Simulation summary

Calculations on Sc3S4 [P63/m] with DFT-r2SCAN yield a formation enthalpy of -2.13 eV per atom.

With DFT-r2SCAN, we obtain for MnNi4Zn3 [R-3m] a compression modulus of 164 GPa.